Simulation summary

Task: estimate the MACE-MPA-0+D3(BJ) (machine-learned potential) result for monoclinic Se (space group P2_1/c, no. 14) (-0.5% biaxial strain in the (001) plane).
Answer: E(ε) − E(0) 0.086 meV per atom and average in-plane stress (σ_xx + σ_yy)/2 (tensile > 0) -0.092 GPa

Q: What does DFT-PBEsol give for MnVAs2Br2 (space group Pm, no. 6)?
A: The largest atomic spin magnetic moment is 2.951 μB.